Q: What does DFT (LDA) give for normal spinel MgAl<sub>2</sub>O<sub>4</sub> (uniaxially strained by +1% along [110])?
A: The strain energy E<sub>s</sub> is 0.723 meV per atom and the uniaxial stress (+ tensile, − compressive) is 2.691 GPa.

Task: estimate the mBEEF result for LiYS<sub>2</sub> (space group No. 141) (+1.6% equibiaxial strain in (001)).
Answer: strain energy E<sub>s</sub> 4.620 meV per atom and average of the two in-plane principal stresses (tension taken as positive) 2.261 GPa

Q: What does MACE-MPA-0 (machine-learned potential) give for PbNb<sub>2</sub>O<sub>6</sub> (space group No. 12) (-3% equibiaxial strain in (001))?
A: The strain energy E<sub>s</sub> is 14.28 meV per atom and the average of the two in-plane principal stresses (tension taken as positive) is -4.840 GPa.

Task: estimate the PET-MAD-S 1.6 (machine-learned potential) result for MgCd2WO6 (space group R3) (+3% shear strain between [0001] and [11-20]).
Answer: strain energy E<sub>s</sub> 2.150 meV per atom and shear stress τ 2.013 GPa